First-principles data

Crystal & Symmetry & System & Functional & Calculated widest gap near the Fermi level [eV] & Calculated gap between filled and empty levels [eV] \\
\hline
InGa2Al5As8 & Cm & Zn substituting for Al (site 1 of 5), 1 in 10 & HSE06 & 1.677 & 0.000 \\